When layered lithium cobalt oxide is calculated with DFT (PBEsol), the bulk modulus B is 161 GPa. Measurements on it find a bulk modulus of 149 GPa.

When Ag3Si2Y [P6/mmm] is calculated with MACE-MPA-0 (machine-learned potential), the bulk modulus B is 90 GPa.

We ran DFT (LDA) on zinc-blende gallium antimonide and found that its bulk modulus B is 56 GPa. In the lab, GaSb (F-43m) shows a bulk modulus of 56 GPa (polycrystal, 298 K).

We ran PET-MAD-S 1.6 (machine-learned potential) on WSe3 (tungsten triselenide) [P6/mmm] and found that its bulk modulus B is 71 GPa.